Simulation summary

An As_Se center (site 4 of 4) in AlSe (aluminum monoselenide) (P6_3mc, no. 186) (sublattice concentration 1/24) was studied in r2SCAN+D3(BJ), where its a-axis lattice constant equals 3.760 angstrom, its unit-cell parameter c equals 32.44 angstrom, its mean distance between the dopant and its 3 nearest neighbours equals 2.391 angstrom and its per-atom volume change ΔV/V0 equals -0.364 %.

AgCu8 (R-3) was studied in DFT (r2SCAN), where its a-axis lattice constant equals 4.479 angstrom, its unit-cell parameter c equals 18.85 angstrom, its theoretical density equals 9.374 g/cm^3, its mean NN distance equals 2.532 angstrom and its separation of the closest pair of atoms equals 2.504 angstrom.

Within DFT (r2SCAN), Fe11Co5 intermetallic (P4/mmm, no. 123) is found to have an a-axis lattice constant of 5.685 angstrom and a unit-cell parameter c of 5.662 angstrom.

Within DFT (r2SCAN), Fe2Co intermetallic (I4/mmm, no. 139) is found to have an a-axis lattice constant of 2.835 angstrom and a unit-cell parameter c of 8.605 angstrom.

the tungsten titanium vanadium oxide W2TiVO8 (Imm2, no. 44) was studied in DFT (r2SCAN), where its a-axis lattice constant equals 6.717 angstrom, its unit-cell edge length b equals 6.732 angstrom and its unit-cell parameter c equals 5.647 angstrom.

NiAg11Sn4 intermetallic (Pmm2, no. 25) was studied in DFT (r2SCAN), where its a-axis lattice constant equals 4.755 angstrom, its unit-cell edge length b equals 5.882 angstrom and its unit-cell parameter c equals 10.46 angstrom.

Within DFT (PBEsol), a (001) film of ScVSb (about 13 Å thick (on the ordered crystal's own axes)) is found to have an a-axis lattice constant of 3.774 angstrom, a unit-cell edge length b of 7.135 angstrom, a mean NN distance of 2.704 angstrom and a thickness between the outermost atoms of 11.14 angstrom.

Within DFT (PBEsol), Eu substituting for Al (site 2 of 3) in Ga5Al3N8 (R3m) (16.7% Eu) is found to have an a-axis lattice constant of 3.173 angstrom, a unit-cell parameter c of 63.06 angstrom, a mean distance between the dopant and its 4 nearest neighbours of 2.224 angstrom and a per-atom volume change ΔV/V0 of 3.713 %.